Calculated properties

[rev-vdW-DF2//r2SCAN+rVV10] zinc-blende ZnS(110), with one H2S for each top Zn, a third of them split into SH and H, etch step *Zn + *SH + HF(g) + H2O(g) → *Zn-F + H2O(g) + H2S(g) (HF turning SH into H2S, with H2O as the proton's relay), 1.22 nm² cell (remark: not checked against measurements; the product is barely a minimum; the reference surface relaxed to a lower form): reaction energy with products still adsorbed, relative to the separated reactants = -0.02 eV